Simulation summary

[optB88-vdW on rev-vdW-DF2 geometries] bare Cu(100), ordered monolayer of the carboxylic acid C5H10O2 (R-COOH → RCOO* + ½ H2, R = butyl), 3.94 molecules per nm², 1 per cell (remark: not checked against measurements; noisy by about 0.05 eV): work function of the bare surface = 4.82 eV
[optB88-vdW on rev-vdW-DF2 geometries] bare Mo(110), ordered monolayer of the alkyne C12H5F17 (R-C≡CH → RCC* + ½ H2, R = 1H,1H,2H,2H-perfluorodecyl), 2.86 molecules per nm², 1 per cell (remark: not checked against measurements; noisy by about 0.05 eV): work function of the bare surface = 4.84 eV